Calculated properties

crystal & case & method & remark & result \\
\hline
hydroxylated HfO2 (monoclinic) (-111), 2.3 terminal + 2.3 bridging OH/nm^2 & reaction W(CO)6 → W(CO)5* + CO (neutral ligand's displacement), 1.31 nm² cell & r2SCAN+rVV10 & not checked against measurements; a more strongly bound state lies off this path & adsorption energy prior to reaction, negative for binding -0.95 eV \\
gaseous CoCp(SMe2) & name: (cyclopentadienyl)(dimethyl sulfide)cobalt & ωB97M-V//ωB97X-D3(BJ) & - & ΔE_relax (cation, neutral geometry → cation geometry) -0.10 eV \\
α-PdCl2(110) & reaction Pd* + 2 Cl* + 2 H(Me2amd)(g) → Pd vacancy + Pd(Me2amd)2(g) + 2 HCl(g) (Me2amd = N,N'-dimethylacetamidinate) at a top Pd atom (originally bonded to 4 Cl), 1.55 nm² cell & RPBE//r2SCAN+rVV10 & r2SCAN+rVV10 missed its lab check on which materials etch & overall reaction energy per atom removed 2.00 eV \\
amorphous gallium-zinc oxide (1:5 Ga:Zn) & O atom (bonded to 4 Zn; 4.00 Å from the defect) at interstitial H (charge +1; as a hydroxyl; nearest metals Zn at 2.4 Å, Ga at 2.5 Å, Zn at 2.6 Å, Zn at 2.6 Å and Zn at 2.8 Å) & r2SCAN meta-GGA & not checked against measurements; a learned potential made the glass; includes a lasting rearrangement of the glass; without the cell's charged background, about 0.2 eV higher per unit of positive charge; with the core hole its sign may differ & initial-state O 1s core-level binding energy shift relative to the O average in the defect-free film 0.34 eV; O 1s binding energy shift in the initial-state approximation, relative to the same atom without the defect 0.06 eV \\